gaseous Cr(OH) (name: hydroxochromium) was studied in G0W0@ωB97X-D3(BJ)//ωB97X-D3(BJ) (remark: not checked against measurements), where its ionisation energy of occupied level 1, counted from the highest, degenerate levels grouped equals 7.6 eV, its ionisation energy of occupied level 2, counted from the highest, degenerate levels grouped equals 8.3 eV, its ionisation energy of occupied level 3, counted from the highest, degenerate levels grouped equals 9.0 eV, its ionisation energy of occupied level 4, counted from the highest, degenerate levels grouped equals 10.4 eV, its ionisation energy of occupied level 5, counted from the highest, degenerate levels grouped equals 10.9 eV and its ionisation energy of occupied level 6, counted from the highest, degenerate levels grouped equals 11.2 eV.

gaseous Al(allyl)3 (name: tris(allyl)aluminium) was studied in G0W0@ωB97X-D3(BJ)//ωB97X-D3(BJ), where its ionisation energy of occupied level 1, counted from the highest, degenerate levels grouped equals 8.5 eV.

Within G0W0@ωB97X-D3(BJ)//ωB97X-D3(BJ), gaseous GeCl2Br2 (name: dibromodichlorogermane) is found to have an ionisation energy of occupied level 1, counted from the highest, degenerate levels grouped of 11.3 eV, an ionisation energy of occupied level 2, counted from the highest, degenerate levels grouped of 11.6 eV, an ionisation energy of occupied level 3, counted from the highest, degenerate levels grouped of 11.8 eV, an ionisation energy of occupied level 4, counted from the highest, degenerate levels grouped of 12.3 eV, an ionisation energy of occupied level 5, counted from the highest, degenerate levels grouped of 12.7 eV and an ionisation energy of occupied level 6, counted from the highest, degenerate levels grouped of 14.2 eV.

gaseous GeCl(NMe2) (name: chloro(dimethylamido)germanium) was studied in G0W0@ωB97X-D3(BJ)//ωB97X-D3(BJ), where its ionisation energy of occupied level 1, counted from the highest, degenerate levels grouped equals 9.3 eV, its ionisation energy of occupied level 2, counted from the highest, degenerate levels grouped equals 9.7 eV, its ionisation energy of occupied level 3, counted from the highest, degenerate levels grouped equals 11.4 eV, its ionisation energy of occupied level 4, counted from the highest, degenerate levels grouped equals 12.4 eV, its ionisation energy of occupied level 5, counted from the highest, degenerate levels grouped equals 13.6 eV and its ionisation energy of occupied level 6, counted from the highest, degenerate levels grouped equals 14.3 eV.

Within G0W0@ωB97X-D3(BJ)//ωB97X-D3(BJ), gaseous GaCl2Br (name: bromodichlorogallium) is found to have an ionisation energy of occupied level 1, counted from the highest, degenerate levels grouped of 11.5 eV.

Within G0W0@ωB97X-D3(BJ)//ωB97X-D3(BJ), gaseous Fe(C6H6)(C4H6) (name: (benzene)(butadiene)iron) (remark: not checked against measurements) is found to have an ionisation energy of occupied level 1, counted from the highest, degenerate levels grouped of 6.5 eV, an ionisation energy of occupied level 2, counted from the highest, degenerate levels grouped of 7.0 eV, an ionisation energy of occupied level 3, counted from the highest, degenerate levels grouped of 7.3 eV, an ionisation energy of occupied level 4, counted from the highest, degenerate levels grouped of 8.6 eV, an ionisation energy of occupied level 5, counted from the highest, degenerate levels grouped of 10.5 eV and an ionisation energy of occupied level 6, counted from the highest, degenerate levels grouped of 10.7 eV.

gaseous RhCp(PH3) (name: (cyclopentadienyl)(phosphine)rhodium) was studied in G0W0@ωB97X-D3(BJ)//ωB97X-D3(BJ) (remark: not checked against measurements; a ground state's spin is unsure), where its ionisation energy of occupied level 1, counted from the highest, degenerate levels grouped equals 6.5 eV, its ionisation energy of occupied level 2, counted from the highest, degenerate levels grouped equals 6.8 eV, its ionisation energy of occupied level 3, counted from the highest, degenerate levels grouped equals 7.5 eV, its ionisation energy of occupied level 4, counted from the highest, degenerate levels grouped equals 8.1 eV, its ionisation energy of occupied level 5, counted from the highest, degenerate levels grouped equals 8.4 eV and its ionisation energy of occupied level 6, counted from the highest, degenerate levels grouped equals 8.7 eV.

Within G0W0@ωB97X-D3(BJ)//ωB97X-D3(BJ), gaseous Mo(OMe) (name: methoxomolybdenum) (remark: not checked against measurements) is found to have an ionisation energy of occupied level 1, counted from the highest, degenerate levels grouped of 7.5 eV, an ionisation energy of occupied level 2, counted from the highest, degenerate levels grouped of 7.5 eV, an ionisation energy of occupied level 3, counted from the highest, degenerate levels grouped of 8.1 eV, an ionisation energy of occupied level 4, counted from the highest, degenerate levels grouped of 8.6 eV, an ionisation energy of occupied level 5, counted from the highest, degenerate levels grouped of 10.0 eV and an ionisation energy of occupied level 6, counted from the highest, degenerate levels grouped of 10.3 eV.